With PBEsol, we obtain for an In2Te(100) slab in Cmcm (6.5 Å film) a surface energy of 0.31 J/m². Calculations on 3R-AgNiO2 in R-3m with PBEsol (remark: doubtful: it relaxed to a cell whose proportions differ from the given one's by over 8%) yield a net magnetic moment of 0.19 μB per atom. Calculations on YSc2Ga3N6 in C2/m with DSH yield a calculated widest gap near the Fermi level of 2.870 eV and a calculated gap between filled and empty levels of 2.870 eV. Calculations on a BaScAuS3(110) slab in Cmcm (3.8 Å film) with PBEsol yield a mean distance to the nearest neighbour of 2.470 Å, a distance between the film's outermost nuclei of 3.346 Å and a shortest distance between two atoms of 2.278 Å.